r2SCAN run on GdPd2Si in Pnma finished: volume = 17.8 Å3/atom
r2SCAN+rVV10 run on (001) monoclinic Ga2Ag2SeS3 surface in C2 finished: E_surf = 0.56 J m⁻²
HSE06+D3 run on rhombohedral Sn3Se4 in R-3m finished: magnetization M = 0.00 μB per atom
r2SCAN with spin-orbit coupling run on In2GeSe in I-42d finished: E_inv (r2SCAN, negative for inverted bands) = 0.17 eV
r2SCAN run on hexagonal Ag3Pd2Sr in P6/mmm finished: shear modulus = 37 GPa, Young's modulus E = 98 GPa
HSE06 with spin-orbit coupling where it matters, at 300 K run on tetragonal HgBeGe2P4 in I-4 finished: valence-band DOS effective mass m_d* from HSE06 = 0.37 m0
r2SCAN run on Co2NbSn in Fm-3m finished: shear modulus = 86 GPa, Young's modulus E = 223 GPa
r2SCANh, of the electrons alone, at long wavelengths run on beta-Zr2N2S finished: birefringence magnitude = 0.007, n = 2.840
r2SCAN run on perovskite LuGaO3 in Pnma, (010) surface finished: E_surf = 1.52 J m⁻²
r2SCAN run on orthorhombic V2Cr2MgS8 in Imm2 finished: magnetization M = 0.00 μB per atom
r2SCAN run on Fe3Al in Fm-3m finished: calculated bandgap energy = 0.00 eV; vs expt.: band gap 0 eV (metallic, no gap)
r2SCAN+rVV10 run on Mn3Pd7 in Cmmm finished: mass density = 10.33 g cm⁻³, decomposition energy ΔE_d (compound minus competing phases) = 10 meV per atom, cohesive energy = 4.55 eV atom⁻¹, Fermi-level density of states = 0.59 per eV per atom
rev-vdW-DF2 run on orthorhombic YTe3 in Cmcm finished: magnetization M = 0.00 μB per atom
r2SCAN+U run on MgMnGe2O6 in R3 finished: site magnetic moment (max.) = 4.14 μ_B, magnetization = 0.00 T, E(lowest non-FM order) − E(FM) = -3 meV per magnetic atom
r2SCAN run on Ti4N5 in I4/m finished: mass density = 4.74 g cm⁻³, decomposition energy ΔE_d (compound minus competing phases) = 43 meV per atom, cohesive energy = 6.46 eV atom⁻¹, Fermi-level density of states = 0.22 per eV per atom
r2SCAN run on orthorhombic Fe4Zr3Ge4 in Immm finished: site magnetic moment (max.) = 2.43 μ_B, magnetization = 0.00 T, magnitude of the spin polarization at the Fermi level = 0.00 %, E(lowest non-FM order) − E(FM) = -8 meV per magnetic atom
r2SCANh run on trigonal Ta2Ca4O9 in P-3c1 finished: volume = 13.4 Å3/atom
r2SCAN+rVV10 run on stannite SnHgCu2Te4 finished: width of the hyperbolic energy window = 0.00 eV, CIE 1976 a,b chroma = 2, CIE L* = 64.8, a* = 1, CIELAB b* = -2, flat-surface solar absorptance = 63 %
r2SCAN, from the optical spectrum run on hexagonal TaPbS2 in P-6m2 finished: plasma frequency of the conduction electrons = 4.25 eV
r2SCAN+D4 run on monoclinic ZrHfS6 in Pm finished: calculated ΔE (lowest direct gap − fundamental gap, free-standing 1L) = 0.00 eV, isolated-layer ionization energy IE (work function if metallic) = 6.27 eV, vacuum potential step across an isolated monolayer = 0.09 eV, calculated band gap increase from bulk to freestanding monolayer = 0.03 eV, net magnetic moment per unit area of a freestanding monolayer = 0 μB per nm²
harmonic phonons in HSE06 (as a correction to r2SCAN's) run on PbTi(BO3)2 in R-3 finished: first moment of the normalized HSE06 phonon DOS = 507 cm-1, E_ZPE from HSE06 phonons = 94.2 meV per atom, phonon ω_min over cell-doubling q (HSE06, < 0 if imaginary) = 38 cm-1, upper limit of the HSE06 phonon spectrum = 1395 cm-1
r2SCAN+rVV10 run on (010) monoclinic GaZnAgS3 surface in Cm finished: ionization energy = 6.14 eV
r2SCAN+rVV10 run on tetragonal SnHgK2Se4 in I-42m finished: magnetization M = 0.00 μB per atom
HSE06 run on cubic VLi3Se4 in P-43m finished: calculated bandgap energy = 2.45 eV
HSE06 with spin-orbit coupling where it matters, over all directions run on tetragonal Mo2NbO6 in P42/mnm (remark: without spin-orbit coupling) finished: electron band mass = 0.87 m0
r2SCAN run on Ti2CdC in P63/mmc finished: volume = 14.9 Å3/atom
Boltzmann equation in r2SCAN+rVV10, with Mg's mass set to 65.4 run on MgMnTe2 in P-4m2, temperature: 300, mass of: Mg, mass: 65.4 (remark: without scattering by spins) finished: average lattice thermal conductivity at 300 K (BTE, r2SCAN) with the atomic mass of one element changed = 8.96 W/(m·K), largest eigenvalue of κ_lat (r2SCAN, phonon BTE, T = 300 K, one element's mass altered) = 9.23 W/(m·K), κ_lat along the lowest-conductivity axis (T = 300 K, BTE, r²SCAN, mass of one atomic species changed) = 8.83 W/(m·K), r2SCAN-BTE phonon thermal conductivity anisotropy factor (highest/lowest direction) at 300 K after changing the atomic mass of one element = 1.05, direction-averaged κ_L at 300 K without isotope scattering (r2SCAN phonon BTE, modified atomic mass for one element) = 9.20 W/(m·K), κ_L along a at 300 K (BTE, r2SCAN, one element's mass modified) = 8.83 W/(m·K)
r2SCAN+rVV10 run on tetragonal GaCdAgTe3 in I-42d, temperature: 300 finished: c-axis κ_lat at 300 K from first-principles Boltzmann transport (r²SCAN) = 1.39 W/(m·K)
r2SCAN run on monoclinic Ru3Mg2O8 in C2/m finished: bulk modulus = 151 GPa
r2SCAN run on tetragonal Co3Mn4 in I4/mmm finished: heat of formation = -0.15 eV atom⁻¹
r2SCAN run on orthorhombic InZr4Ge7 in Pmm2, spin-orbit: if heavy finished: electrical resistivity of a square nanowire 8 nm wide at 300 K (r2SCAN, with any SOC correction) = 43.2 μΩ·cm
r2SCAN run on Nb2Co3Ga in P63/mmc, (11-23) surface finished: E_surf = 2.58 J m⁻²